Computed values

Q: What does G₀W₀@r2SCAN, with spin-orbit coupling where it matters, at 300 K give for SiC (Pnnm) (start: r²SCAN, carriers: holes)?
A: The density-of-states mass of the holes by G0W0 is 1.61 mₑ.

Q: What does G₀W₀@r2SCAN, with spin-orbit coupling where it matters, at 300 K give for BaIn2P2 (P6_3/mmc) (start: r²SCAN, carriers: holes)?
A: The density-of-states mass of the holes by G0W0 is 0.23 mₑ.

Task: estimate the G₀W₀@r2SCAN, with spin-orbit coupling where it matters, at 300 K result for ZnAlSbTe (R3m).
Answer: density-of-states mass of the holes by G0W0 0.39 mₑ

Task: estimate the G₀W₀@r2SCAN, with spin-orbit coupling where it matters, at 300 K result for PbZrSi2Se6 (P312) (start: r²SCAN, carriers: holes).
Answer: density-of-states mass of the holes by G0W0 2.34 mₑ

Task: estimate the G₀W₀@r2SCAN, with spin-orbit coupling where it matters, at 300 K result for ordered CdGeAs0.5P1.5 (C2) (start: r²SCAN, carriers: holes).
Answer: density-of-states mass of the holes by G0W0 0.31 mₑ

Task: estimate the G₀W₀@r2SCAN, with spin-orbit coupling where it matters, at 300 K result for ZnAlBiTe (R3m) (start: r²SCAN, carriers: holes).
Answer: density-of-states mass of the holes by G0W0 0.20 mₑ

Task: estimate the G₀W₀@r2SCAN, with spin-orbit coupling where it matters, at 300 K result for tetragonal zirconia.
Answer: density-of-states mass of the holes by G0W0 9.90 mₑ